Calculated properties

Formula  Space group  Method  Remark  Result
LiBaAs  #194  PBEsol  -  elastic tensor component C13 24.20 GPa; elastic tensor component C33 58.85 GPa; elastic tensor component C44 31.25 GPa; ν (Hill average) 0.202; polycrystalline longitudinal sound velocity 4.112 km s⁻¹; S-wave velocity of the polycrystalline material 2.512 km s⁻¹
POF  #33  revPBE0  -  calculated energy gap 5.67 eV
Ti4P5  I4/m  PET-OMat-S (machine-learned potential)  -  elastic tensor component C44 39.50 GPa; ν (Hill average) 0.254; polycrystalline longitudinal sound velocity 6.816 km s⁻¹; S-wave velocity of the polycrystalline material 3.914 km s⁻¹; Debye temperature derived from elastic moduli 508.1 K
CsKPbF6  P312  r2SCAN+rVV10  -  heat of formation -2.62 eV/atom
Ag4Al3  #71  HISS  -  density of states N(E) averaged over approximately E_F ± 0.2 eV 0.217 states/eV per atom
SnInSeS  #160  PBEsol  -  density of states N(E) averaged over approximately E_F ± 0.2 eV 0.560 states/eV per atom; ⟨v_F⟩ 5.378 10⁵ m/s; modulus of rigidity (Hill average) 10.99 GPa; polycrystalline Young's modulus (Hill) 30.79 GPa; elastic tensor component C11 56.05 GPa; elastic tensor component C12 41.70 GPa
CaCo2SiP  I4mm  HSE06  without LO-TO splitting  highest Γ-point phonon frequency 411 cm^-1
SrLaZn3In  #156  vdW-DF2  -  V/N 28.3 Å³ per atom